Simulation summary

Crystal  Symmetry  System  Method  Result
Pt3Au6ZnHg2  Cmm2, no. 35  (100) in-plane biaxial strain of +2%  HSE06  density of states within about 0.4 eV of the Fermi level 0.258 states/eV per atom; energy relative to the unstrained cell 3.898 meV/atom; mean in-plane stress, positive in tension 1.820 GPa
Nb4VCrMn6  I4/mmm  -  AM05  density of states within about 0.4 eV of the Fermi level 0.954 states/eV per atom
Ti  P6/mmm, no. 191  -  GGA-PBEsol  density of states within about 0.4 eV of the Fermi level 1.145 states/eV per atom
BaLa3Al8  P3m1, no. 156  -  LDA  density of states within about 0.4 eV of the Fermi level 0.628 states/eV per atom
Zr6PtSb2  P-62m, no. 189  -  LAK  density of states within about 0.4 eV of the Fermi level 0.640 states/eV per atom
Ba4AgAu3Sb4  C2  -  r2SCAN+SOC  density of states within about 0.4 eV of the Fermi level 0.184 states/eV per atom
LaRu2P2  Fmmm, no. 69  -  HSE12s  density of states within about 0.4 eV of the Fermi level 0.376 states/eV per atom; highest zone-centre vibration of the computed cell 416.1 cm⁻¹
SrHfPt2  Cmmm, no. 65  -  AM05  density of states within about 0.4 eV of the Fermi level 0.543 states/eV per atom
Hf2Ta3NbN6  P-6m2, no. 187  -  LDA  density of states within about 0.4 eV of the Fermi level 0.267 states/eV per atom
Hf4S3Se3Te2  P3m1, no. 156  -  rVV10  density of states within about 0.4 eV of the Fermi level 0.249 states/eV per atom; shear modulus (Hill average) 18.39 GPa; Young's modulus (Hill average) 46.70 GPa; elastic constant C11 100.8 GPa; elastic constant C12 21.54 GPa; elastic constant C13 12.56 GPa
AuInSn  Pmn21, no. 31  -  HSE06  density of states within about 0.4 eV of the Fermi level 0.304 states/eV per atom
HfTiPd6Zn4  I4/mmm, no. 139  -  LDA  density of states within about 0.4 eV of the Fermi level 0.537 states/eV per atom